Computed values

Formula & Symmetry & Method & Bulk elastic modulus [GPa] \\
\hline
Cu$_2$Nb$_4$O$_{11}$ & No. 9 & DFT (r2SCAN) & 165 \\
Zr$_6$Cu$_7$Zn$_{16}$ & No. 225 & DFT (r2SCAN) & 125 \\
cherepanovite (rhodium monoarsenide) & - & DFT (LDA) & 193 \\
Na2ZnO2 & P21/c & DFT (r2SCAN) & 68 \\